DFT results

With r²SCAN, we obtain for B₃C₅CeU₃ (Pmm2, #25) (remark: doubtful: the cell and its end members may not have kept one structure) an energy of mixing from U4B3C5 and Ce4B3C5 in the Pmm2 structure of 8.766 meV/atom.